Computed values

- monoclinic ZrO2 (P21/c), C on O's site next to Hf on Zr's site, charge +3, spin 1/2, on the O site with 3 Zr at a mean 2.09 Å, about C1 symmetry, nucleus: Zr with 7 O at 2.09 to 2.23 Å, 2.92 Å from the atom with the most spin: DD-PBE0 on HSE06 geometries (remark: the isotropic part lacks core polarization) ⁹¹Zr anisotropic hyperfine coupling constant b (A∥ = a + 2b) -1.88 MHz
- HfZrO4 (Pc), F on O's site next to W on Hf's site, polar orthorhombic phase, Hf and Zr in alternate (001) planes, charge -1, spin 1, on the O site with 2 Hf and 1 Zr at a mean 2.11 Å, about C1 symmetry, nucleus: Zr with 7 O at 2.07 to 2.34 Å and 1 W at 2.81 Å, 2.81 Å from the atom with the most spin: HSE06 (remark: hardly checked against measurements for such a metal; the isotropic part lacks core polarization) ⁹¹Zr anisotropic hyperfine coupling constant b (A∥ = a + 2b) 1.83 MHz
- tetragonal ZrSiO₄ (I4₁/amd, #141), F–P complex (F_O–P_Si), charge -1, spin 1/2, about C1 symmetry, nucleus: Zr with 7 O at 2.14 to 2.33 Å and 1 F at 2.18 Å, with the most spin: HSE06 (remark: hardly checked against measurements for such a metal; this charge is never the stable one; the orbital term is left out, and may be large; the isotropic part lacks core polarization) ⁹¹Zr anisotropic hyperfine coupling constant b (A∥ = a + 2b) 11.9 MHz